{"formula": "amorphous InGaZnO4", "case": "O atom (bonded to 2 Ga and 1 Zn; to 1 In, 2 Ga and 1 Zn without the defect; 3.09 Å from the defect) at an O vacancy (charge +2; the missing O was bonded to 2 Ga and 1 Zn; nearest metals Zn at 1.9 Å, Ga at 2.1 Å, Ga at 2.7 Å, In at 3.6 Å and Ga at 3.8 Å)", "xc": "HSE06 on r2SCAN geometries", "remark": "such values missed their lab check; a learned potential made the glass; includes a lasting rearrangement of the glass; the sign means little, as η is near 1", "quadrupole coupling C_Q of ¹⁷O [MHz]": 4.90}